DFT results

According to r²SCAN with HSE06 band edges, a Pt2Ge/GaSb(001) stack (remark: this method failed a lab check: a barrier's change between two contacts on one III–V crystal; this method failed a lab check: a barrier's change between two nitrides or other such compounds on Si or Ge) has an E_c − E_F at the interface of 0.423 eV and an E_F − E_v at the interface of 0.115 eV.

According to r²SCAN with HSE06 band edges, a Pt/AlGaSb2(001) stack (remark: this method failed a lab check: a barrier's change between two contacts on one III–V crystal; this method failed a lab check: a barrier's change between two nitrides or other such compounds on Si or Ge) has an E_c − E_F at the interface of 0.620 eV and an E_F − E_v at the interface of 0.228 eV.

According to r²SCAN with HSE06 band edges, Ta on ZnTe(110) (remark: this method failed a lab check: a barrier's change between two contacts on one III–V crystal; this method failed a lab check: a barrier's change between two nitrides or other such compounds on Si or Ge) has an E_c − E_F at the interface of 0.992 eV and an E_F − E_v at the interface of 0.967 eV.

According to r²SCAN+rVV10 with HSE06 band edges, the tetragonal Sr2Nb5O9(001)/orthorhombic BaCu2Se2(100) interface (remark: this method failed a lab check: a barrier's change between two metals on one substrate) has an E_c − E_F at the interface of 0.0987 eV and an E_F − E_v at the interface of 1.59 eV.

According to r²SCAN+rVV10 with HSE06 band edges, the orthorhombic TiGe2(111)/tetragonal ZnCN2(110) interface (remark: this method failed a lab check: a barrier's change between two metals on one substrate) has an E_c − E_F at the interface of 2.63 eV and an E_F − E_v at the interface of 2.29 eV.

At the r²SCAN+rVV10 with HSE06 band edges level, the tetragonal Hf2Si(101)/orthorhombic Zn2SnO4(100) [spinel (110)] interface (remark: this method failed a lab check: a barrier's change between two metals on one substrate) shows an E_c − E_F at the interface of -0.0543 eV and an E_F − E_v at the interface of 2.87 eV.

At the r²SCAN+rVV10 with HSE06 band edges level, the fcc Pt(111)/orthorhombic SrZnO2(001) interface (remark: this method failed a lab check: a barrier's change between two metals on one substrate) shows an E_c − E_F at the interface of 1.30 eV and an E_F − E_v at the interface of 2.55 eV.

At the r²SCAN+rVV10 with HSE06 band edges level, Cu(001) bonded to CaO(001) shows an E_c − E_F at the interface of 2.68 eV.